Simulation summary

MgBeCd2Te4 (Cm, no. 8), neutral Te monovacancy (site 1 of 4), calculated in a cell of 48 atoms | DD-r2SCANH | theoretical widest gap in the density of states around EF: 2.699 eV | theoretical occupied-unoccupied gap: 2.699 eV
Ta5Sn (Cmmm, no. 65) | r2SCAN meta-GGA | mean atomic volume: 18.4 Å³ per atom
MgCuP (P63mc, no. 186) | DFT (PBEsol) | Debye temperature from elastic wave velocities: 425.2 K
CaZrF6 (Cmme, no. 67), Na-for-Ca substitution, 1-in-4 replacement | HISS | theoretical widest gap in the density of states around EF: 8.830 eV | theoretical occupied-unoccupied gap: 0.000 eV | net spin magnetisation per cell: 1 μ_B | maximum spin magnetic moment on a single atom: 0.208 μ_B
Ge5Si (P21, no. 4), (100) surface, 11.8 Å layer with hydrogen surface passivation | HSE06 hybrid DFT | theoretical band gap: 1.52 eV
AgGa2AsSe2 (I-4m2, no. 119), (100) surface, film thickness 6.0 Å | vdW-DF3-opt2 (remark: doubtful: it includes the strain energy of another functional's geometry) | E_surf: 0.58 J/m^2
CsTlO2 (R-3m, no. 166), (11-20) surface, film thickness 7.1 Å | DFT (PBEsol) | E_surf: 0.29 J/m^2
PtCu3Al4 (Im-3m, no. 229) | r2SCAN meta-GGA | E_f: -0.43 eV per atom
2H-NbS2, Ir-for-Nb substitution, 1-in-8 replacement | DFT-LDA (remark: doubtful: it includes the strain energy of another functional's geometry) | substitutional energy: 1.65 eV
ThSi2-type YSi2, Ti-for-Y substitution, 1-in-10 replacement | r2SCAN meta-GGA | substitutional energy: 2.07 eV
Pt3B2 (R-3c, no. 167), (10-10) surface, film thickness 3.4 Å | MGGAC | electronic density of states near the Fermi level (within about 0.2 eV): 0.302 states/eV per atom
perovskite InCrO3, (001) surface, film thickness 7.7 Å | LDA+U (remark: not the ground state) | maximum spin magnetic moment on a single atom: 2.844 μ_B
KCrC4H4O10 (C2/m, no. 12), neutral interstitial F atom, calculated in a cell of 40 atoms | HSE06 hybrid DFT | displacement d_max of the most displaced host atom: 1.393 Å
Ba2AuCu, (11-20) film, about 9 Å thick, with Pt for the outermost Au | N12-SX | theoretical band gap: 0.00 eV
Sc2Zr3C4 (C2/m, no. 12) | DFT (PBEsol) | theoretical band gap: 0.00 eV
TaNi2Al5 (I4/mmm, no. 139), (100) surface, film thickness 5.9 Å | HSE06 hybrid DFT | electronic density of states near the Fermi level (within about 0.2 eV): 0.291 states/eV per atom
GaAl4B3N8 (Cm, no. 8), neutral N self-interstitial, calculated in a cell of 48 atoms | HSE06 hybrid DFT (remark: doubtful: the cell isn't fully relaxed) | theoretical widest gap in the density of states around EF: 2.853 eV | theoretical occupied-unoccupied gap: 2.243 eV | net spin magnetisation per cell: 1 μ_B | maximum spin magnetic moment on a single atom: 0.247 μ_B
Co2B (I4/mcm, no. 140), Zr-for-Co substitution, 1-in-16 replacement | DFT (PBEsol) | electronic density of states near the Fermi level (within about 0.4 eV): 0.972 states/eV per atom | electron spin polarization in an energy window around EF: -40.50 % | net spin magnetisation per cell: 11.19 μ_B | maximum spin magnetic moment on a single atom: 1.345 μ_B
WMoSeTe3, Bi substituting for Te (site 1 of 3) in a sheet, 1 in 18 | WC | theoretical widest gap in the density of states around EF: 1.025 eV | theoretical occupied-unoccupied gap: 0.000 eV
VF3 (Pm-3m, no. 221), neutral vanadium self-interstitial, F-rich environment, 32 atoms per supercell | r2SCAN-L (remark: doubtful: it includes the strain energy of another functional's geometry) | formation energy: 14.19 eV
Zr2FeSi2 (P4/mbm, no. 127) | r2SCAN meta-GGA | theoretical band gap: 0.00 eV
Zn2AlNO2 (Cmc21, no. 36) | DFT (PBEsol) (remark: without LO-TO splitting) | highest optical phonon frequency at Γ: 763 cm-1
FeNi2 (Cmcm), (001) surface, 8.7 Å film | DFT (PBEsol) | E_surf: 2.71 J/m^2
Zr3RhN (Cmcm, no. 63) | DFT (PBEsol) | E_f: -1.16 eV per atom